First-principles data

## As2 In5 N1 P2 in R3m, #160, at 2 GPa
HSEsol results
atomic volume: 23.3 Å^3/atom